O adlayer on the Ru(10-15) surface, supercell area of 1.35 nm² | rev-vdW-DF2 (remark: the surface itself rearranges; lies above a mixture of thinner and denser layers in rev-vdW-DF2) | work function at a coverage of 20.7 per nm² 6.73 eV | mean atoms-in-molecules (Bader) net charge per adsorbate at 20.7 per square nanometre -0.76 e
adlayer of Cp on Mo(110), supercell area of 1.12 nm² | rev-vdW-DF2 (remark: at best metastable in rev-vdW-DF2; a forced packing, past saturation) | work function at a coverage of 4.5 per nm² 4.01 eV | mean atoms-in-molecules (Bader) net charge per adsorbate at 4.5 per square nanometre -0.85 e
layer of adsorbed CH2CHCH2 on silicon-terminated CoSi2 (111), supercell area of 1.12 nm² | rev-vdW-DF2 | work function at a coverage of 3.6 per nm² 3.86 eV | mean atoms-in-molecules (Bader) net charge per adsorbate at 3.6 per square nanometre -1.25 e
cubic W (Im-3m, #229), self-supporting film (orientation (110), thickness 1.35 nm), 6 ML thick | r²SCAN (remark: this method missed its lab check on elements' work functions) | work function 4.86 eV
NiSi (Pnma), free-standing 1.07 nm diameter [001] nanowire, 42 atoms per repeat, as Ni21Si21 | PBEsol on rescaled r2SCAN geometries (remark: this method missed its lab check on elements' work functions; partly reconstructed from the ideal cut) | work function 4.60 eV
N adlayer on the Ir(211) surface, supercell area of 1.09 nm² | rev-vdW-DF2 (remark: the surface itself rearranges) | work function at a coverage of 17.4 per nm² 6.17 eV | mean atoms-in-molecules (Bader) net charge per adsorbate at 17.4 per square nanometre -0.73 e
adlayer of Me-amd on Si-terminated MnP-type RhSi(011) (axes b < a < c), 1.58 nm² cell, Me-amd: N,N'-dimethylacetamidinate | rev-vdW-DF2 | work function at a coverage of 4.4 per nm² 3.63 eV | mean atoms-in-molecules (Bader) net charge per adsorbate at 4.4 per square nanometre -0.76 e
Cu(110) slab, initially bare, with Br surface coverage of 8.4 atoms per square nanometre, 0.72 nm² supercell | r2SCAN+rVV10 (remark: this method missed its lab check on level shifts) | work function 5.32 eV | Φ(modified) − Φ(unmodified) 0.77 eV
cubic RuAl (Pm-3m, #221), self-supporting film (orientation (111), thickness 3.01 nm), 35 atomic planes, top and bottom surfaces terminated by aluminum | RPBE on rescaled r2SCAN geometries (remark: this method missed its lab check on elements' work functions) | work function 4.39 eV
Cl overlayer of adatoms on Si-terminated NiSi2(111), supercell area of 1.15 nm² | rev-vdW-DF2 | work function at a coverage of 7.8 per nm² 5.79 eV | mean atoms-in-molecules (Bader) net charge per adsorbate at 7.8 per square nanometre -0.69 e
CoAl (Pm-3m), free-standing 0.8 nm thick (110) film, 4 atomic layers, with 8.9 Cl atoms/nm² adsorbed in an ordered layer on the top face | GGA-PBEsol (remark: this method missed its lab check on elements' work functions) | work function Φ averaged over both faces 4.95 eV
an adlayer of atomic H on Ni-terminated δ-Ni2Si(100) (axes b < a < c), 1.05 nm² cell | rev-vdW-DF2 | work function at a coverage of 11.5 per nm² 5.33 eV | mean atoms-in-molecules (Bader) net charge per adsorbate at 11.5 per square nanometre -0.33 e | work function at a coverage of 13.4 per nm² 5.32 eV | mean atoms-in-molecules (Bader) net charge per adsorbate at 13.4 per square nanometre -0.30 e